Calculated properties

## Li7Sb in P-6m2
DFT (PBEsol) results
E_f: -0.26 eV per atom